Calculated properties

[DFT-r2SCAN] amorphous Ga-Sn-Zn oxide (Ga:Sn:Zn = 1:2:4) (remark: a learned potential made the glass; not checked against measurements): O coordination number distribution, CN = 2 = 1 %, O coordination number distribution, CN = 3 = 52 %, O coordination number distribution, CN = 4 = 47 %, O coordination number distribution, CN = 5 = 0 %